{"compound": "Fe3Co3Ni4", "space_group": "P3m1", "method": "r2SCAN", "average DOS within approximately ±0.4 eV of the Fermi level [states/eV per atom]": 0.790, "degree of spin polarisation around EF [%]": -66.12, "largest local magnetic moment (spin contribution) [μ_B]": 2.810}
{"compound": "ZrTe3", "space_group": "P21/m", "system": "Ti substituting for Zr, 1 in 8", "method": "HSE06+D3(BJ)", "average DOS within approximately ±0.4 eV of the Fermi level [states/eV per atom]": 0.220}